- monoclinic hafnium dioxide (space group No. 14), N-F pair (NO–FO), charge +1, spin 1/2, on the O site with 3 Hf at a mean 2.08 Å and the O site with 3 Hf at a mean 2.08 Å, about C1 symmetry, nucleus: O with 3 Hf at 2.03 to 2.15 Å, 2.72 Å from the atom with the most spin: r2SCAN on HSE06 geometries (remark: this charge is never the stable one; in a test radical the isotropic part was over 25% off the all-electron value) isotropic ¹⁷O hyperfine coupling a -18.3 MHz, axial ¹⁷O hyperfine coupling b (A∥ = a + 2b) -8.32 MHz
- α-quartz silicon dioxide, N atom occupying an O lattice site (NO), charge +1, spin 1, about C1 symmetry, nucleus: O with 2 Si at 1.58 to 1.64 Å, 2.69 Å from the atom with the most spin: PBEsol on HSE06 geometries (remark: HSE06, which gave the structure, may spread the hole too far) isotropic ¹⁷O hyperfine coupling a 0.02 MHz, axial ¹⁷O hyperfine coupling b (A∥ = a + 2b) -3.53 MHz, quadrupole coupling eQVzz/h of ¹⁷O -4.94 MHz, net spin on the atom (in its Voronoi cell) 0.046 electrons